Computed values

We ran r2SCAN meta-GGA on a Ga atom (bonded to 4 O; 2.61 Å from the defect) at interstitial H (charge -1; as H on metal; nearest metals In at 1.9 Å, In at 2.2 Å, Ga at 2.6 Å, Ga at 2.6 Å and Zn at 2.8 Å) in amorphous InGaZnO4 (remark: not checked against measurements; a learned potential made the glass; usually not the lowest form at this charge; without the cell's charged background, about 0.2 eV higher per unit of positive charge; with the core hole its sign may differ) and found that its initial-state ΔBE(Ga 1s) vs. the Ga mean in the defect-free film is 0.37 eV and its initial-state gallium 1s core-electron binding energy minus that of the same atom without the defect is 0.06 eV.
We ran ωB97M-V//ωB97X-D3(BJ) on the breakup of the free negative ion NbI4⁻ into NbI3 and I⁻ fragments (remark: not checked against measurements) and found that its energy change on dissociation at 0 K is 2.87 eV.